LiMgZnMn3O8 in R3m, (0001) in-plane biaxial strain of -2.25%; DFT-PBEsol; lattice parameter a: 5.588 Å; lattice parameter c: 14.73 Å; theoretical density: 4.870 g/cc; ⟨dNN⟩: 1.900 Å; smallest first-neighbour distance of magnesium: 2.022 Å; longest Mg bond length in the first coordination shell: 2.031 Å
SnGeSeTe in Pmm2, +0.75% biaxial strain in the (001) plane; DFT-HSE06 (remark: doubtful: the step to a band edge, which was taken from another method's bands, may not hold here); calculated energy band gap: 0.00 eV
BaAl2SnO6 in R32; DFT-PBEsol; directionally averaged hole effective mass (harmonic mean): 1.122 m_e
ScGaO3 in R3c, at 7.5 GPa; DFT-PBE; atomic volume: 10.5 Å³/atom